At the r²SCAN level, Ta₂NbB₆ (P-3m1) shows a net magnetization of 0.0 μB per atom.
At the r2SCAN+U level, Cu2ScO4 (C2/c) shows a net magnetization of 0.0 μB per atom.
At the HSE06 level, NaSnI₃ (Pnma) shows a net magnetization of 0.0 μB per atom.
At the r2SCAN+rVV10 level, Cd3GeTe4 (I-42m) shows a net magnetization of 0.0 μB per atom.
At the r²SCAN level, NaHf₂Ta₂Al₁₃Si (P4/nmm) shows a net magnetization of 0.0 μB per atom.
According to r2SCAN+rVV10, rhombohedral CaUO₄ has a net magnetization of 0.0 μB per atom.
According to r2SCAN+rVV10, Rb4Bi2Si2O7(CO3)2 (C2) has a net magnetization of 0.0 μB per atom.
At the r2SCAN+rVV10 level, Li5Si2 (R-3m) shows a net magnetization of 0.0 μB per atom.
At the r²SCAN level, K₂Sb₄O₁₁ (R-3c) shows a net magnetization of 0.0 μB per atom.
At the r2SCAN+rVV10 level, Ca₄As₂O (Pnma) shows a net magnetization of 0.0 μB per atom.
According to r²SCAN, Zr₄Mn₃Fe₃Ni₂ (Amm2) has a net magnetization of 1.1 μB per atom.
According to r²SCAN, Mg₆Ti₉N₁₆ (R-3m) has a net magnetization of 0.0 μB per atom.
At the r²SCAN level, V₅S₈ (C2/m) (remark: the magnetic order is undecided) shows a net magnetization of 0.3 μB per atom.
At the r2SCAN+rVV10 level, Cs2GeSe3 (P21/c) shows a net magnetization of 0.0 μB per atom.
At the r²SCAN level, Mn3Ni9Cd8In (Pm) (remark: the magnetic order is undecided) shows a net magnetization of 0.7 μB per atom.
At the r2SCAN+rVV10 level, HfTa₃Ge₂C₃ (P3m1) shows a net magnetization of 0.0 μB per atom.